We ran Boltzmann transport at a constant relaxation time (r²SCAN's bands fitted to HSE06's, with spin-orbit coupling) on Mg4SiS6 (Cc) and found that its thermoelectric power factor (PF) anisotropy ratio, best/worst axis, with electron doping optimized for the best axis (T = 600 K) is 1.1, its ratio of the maximum p-type power factor along the best axis to the worst-axis power factor at the same carrier concentration and 600 K is 69.2 and its Nv*K* at 600 K for a hole density of 10²¹ cm⁻³ is 1.4. We ran Boltzmann transport at a constant relaxation time (r²SCAN's bands fitted to HSE06's, with spin-orbit coupling) on cinnabar-type mercury(II) selenide and found that its thermoelectric power factor (PF) anisotropy ratio, best/worst axis, with electron doping optimized for the best axis (T = 600 K) is 1.4, its ratio of the maximum p-type power factor along the best axis to the worst-axis power factor at the same carrier concentration and 600 K is 1.7 and its Nv*K* at 600 K for a hole density of 10²¹ cm⁻³ is 2.1.